According to HSE06 hybrid DFT, Mo2V (space group P2_1/m, No. 11) has a calculated band gap of 0.00 eV.
At the SCAN+rVV10 level, the (110) PdRuP surface (space group F-43m, No. 216) (5.9 Å film) (remark: doubtful: it includes the strain energy of another functional's geometry) shows a surface energy of 1.97 J/m².